First-principles data

compound; space group; case; method; remark; result
NbPtS2Se2; Pm; sheet, 2 layers; HSE06+D3(BJ); -; density of states within about 0.2 eV of the Fermi level 0.400 states/eV per atom
hexagonal Mn₃N; P6̄m2; -; PBEsol+DMFT; -; "largest lasting moment of a d shell in the paramagnet 0.354 μB; largest instantaneous moment of a d shell 2.130 μB; mass enhancement of the quasiparticles 1.479"
monoclinic Pt₆NbAl₈; Cm; close pair; hybrid DFT (HSE06); -; density of states within about 0.4 eV of the Fermi level 0.236 states/eV per atom
hexagonal Mg₁₄MnBi; P6̄m2; neutral interstitial Mn, 32-atom cell; PBEsol+DMFT; -; "largest lasting moment of a d shell in the paramagnet 3.354 μB; largest instantaneous moment of a d shell 3.497 μB"
TaNbC2; I41/amd; (001) surface, 6.7 Å film; hybrid DFT (HSE06); -; work function 3.48 eV
L12 TiCo₃; Pm3̄m; -; DFT (PBEsol); -; "density of states within about 0.4 eV of the Fermi level 1.244 states/eV per atom; spin polarisation near the Fermi level -42.81 %; largest spin moment on one atom 0.947 μB"
monoclinic Al₆N₄AsP; Cm; -; DFT (r2SCAN); -; "density 3.398 g/cm³; mean distance to the nearest neighbour 1.989 Å; lattice constant a 5.788 Å; lattice constant b 10.22 Å; lattice constant c 5.352 Å; β of the conventional cell 90.09 °"
(100) orthorhombic BaMgS₂ surface; Pmmn; 12.5 Å film; DFT (r2SCAN); -; electron affinity 1.82 eV
trigonal barium titanium selenide (BaTiSe₃); P3m1; (112̄0) surface plane, 9.0 Å film; DFT (LDA); -; electron affinity 3.39 eV
(010) orthorhombic AgCuAu₂Sn₂ surface; Cmme; 6.6 Å film; PET-OMAD-S (machine-learned potential); -; surface energy 0.66 J/m2
(110) cubic AgInBi surface; F4̄3m; 12.0 Å film; DFT (r2SCAN); doubtful; density of states within about 0.2 eV of the Fermi level 0.523 states/eV per atom
tetragonal Sc₂TiMnSi₂; P4̄m2; neutral interstitial Mn, 24-atom cell; DFT (PBEsol); doubtful; largest shift of a host atom 0.254 Å
(101̄0) trigonal PtNi₅ surface; P3̄m1; 4.4 Å film; DFT (r2SCAN); -; "density of states within about 0.2 eV of the Fermi level 1.103 states/eV per atom; spin polarisation near the Fermi level -67.85 %; largest spin moment on one atom 1.035 μB"
(010) monoclinic ordered Hg₀.₅Zn₀.₅S surface; Cm; 7.9 Å film; hybrid DFT (HSE06); -; calculated smallest direct gap 2.323 eV
monoclinic Ge₃As₂P; C2/m; isolated sheet, 2 layers; HSE06+D3(BJ); -; ionization energy 5.33 eV
monoclinic La₄SnSbSe₂; P2/m; neutral Sb-on-Se antisite defect (site 1 of 2), 32-atom cell; DFT (r2SCAN); -; density of states within about 0.4 eV of the Fermi level 0.287 states/eV per atom